Computed values

| formula | symmetry | system | functional | CBM depth below vacuum [eV] |
|---|---|---|---|---|
| NiMnSe2 | P-3m1 | (10-12) surface, ending in Se over NiMn, from the bulk band edges | HSE06 hybrid DFT | 3.9 |
| C14H16N2O8Zn | P-1 | (010) surface, ending in half a plane of H over O, from the bulk band edges | HSE06 hybrid DFT | 3.3 |
| tetragonal Sr$_{3}$SnS$_{4}$ (001) | I4/mmm, No. 139 | top layer SrSnS$_{2}$, then Sr$_{2}$S$_{2}$, from the bulk band edges | HSE06 hybrid DFT | 2.7 |
| monoclinic Sb$_{3}$AsTe$_{6}$ (10$\bar{2}$) | P2$_{1}$/m, No. 11 | top layer Te, then Te and Te, from the bulk band edges | HSE06 hybrid DFT | 4.4 |
| triclinic Ag(AsF$_{6}$)$_{2}$ (2$\bar{1}$0) | P$\bar{1}$, No. 2 | top layer 2 F (out of Ag(AsF6)2), then AgAs2F10 (out of Ag(AsF6)2) and Ag(AsF6)2, from the bulk band edges | HSE06 hybrid DFT | 8.3 |
| monoclinic barium tellurate (10$\bar{2}$) | P2$_{1}$/c, No. 14 | top layer BaO, then O, from the bulk band edges | HSE06 hybrid DFT | 2.2 |
| Ba2BiIrO6 | P-1 | (110) surface, ending in O over 2 Ba, from the bulk band edges | HSE06 hybrid DFT | 1.6 |
| tetragonal Rb$_{2}$SnTe$_{5}$ (110) | I4/mcm, No. 140 | top layer a half-occupied layer of Rb, then Te, from the bulk band edges | HSE06 hybrid DFT | 2.1 |
| rhombohedral BiSiSe$_{3}$ (10$\bar{1}$7) | R$\bar{3}$, No. 148 | top layer Se, then Se (out of SiSe), Si (out of SiSe), BiSe and Se, from the bulk band edges | r2SCAN+rVV10 | 4.3 |
| double perovskite Ca$_{2}$InNbO$_{6}$ (001) | - | top layer Ca$_{2}$O$_{2}$, then 2 O, from the bulk band edges | HSE06 hybrid DFT | 0.8 |
| triclinic Rb$_{4}$B$_{9}$S$_{9}$ (001) | P$\bar{1}$, No. 2 | top layer Rb, then S, from the bulk band edges | HSE06 hybrid DFT | 1.1 |
| monoclinic YSc$_{2}$In$_{3}$Se$_{6}$ (131) | C2/m, No. 12 | top layer 2 Se, then YSc$_{2}$In$_{3}$Se$_{2}$, from the bulk band edges | r2SCAN+rVV10 | 3.1 |
| monoclinic K$_{2}$Mn$_{3}$S$_{4}$ (001) | P2/c, No. 13 | top layer a half-occupied layer of K, then Mn, from the bulk band edges | HSE06 hybrid DFT | 2.4 |
| tetragonal La$_{3}$Si$_{6}$N$_{11}$ (110) | P4bm, No. 100 | top layer a half-occupied layer of La, then 2 N, from the bulk band edges | HSE06 hybrid DFT | -0.4 |
| ZnIn2SnAs4 | I-42m | (101) surface, ending in half a plane of Zn over As, from the bulk band edges | r2SCAN+rVV10 | 4.8 |
| β-platinum(II) iodide (100) | - | top layer I, then Pt, I and I, from the bulk band edges | r2SCAN+rVV10 | 4.3 |